DFT results

Compound	Space group	System	Theory	Remark	Result
Nb substituting for Zr in amorphous Cu50Zr50	-	averaged over the different sites	r2SCAN meta-GGA	a learned potential made the glass	atoms-in-molecules (AIM) charge on Nb 0.12 e; atoms-in-molecules (AIM) volume of Nb 20.0 Å3; μ(Nb) 0.5 μB; first-neighbour distance of the Nb atom 2.74 Å
tungstenite (WS2)	P6_3/mmc	Nb atom occupying a W lattice site complexed with a N atom occupying a S lattice site, 2H polytype, at the measured lattice, charge 0, atom: Nb with 1 N at 2.03 Å and 5 S at 2.45 to 2.48 Å, part of the defect	r2SCAN meta-GGA	-	net Bader charge on Nb in the ground state 1.74 e
single Nb atom on unsupported 1H-phase MoSe2 monolayer with a Mo vacancy and three of the Se atoms bonded to it also missing, cut from the upper face	-	adsorption from the upper side, relaxed	r2SCAN+rVV10	-	atoms-in-molecules (AIM) charge on Nb 1.18 e; Hirshfeld magnetic moment of Nb 0.20 μB; net spin magnetization 1 μB; r_min(Nb–Se) 2.53 Å; r_min(Nb–Mo) 2.72 Å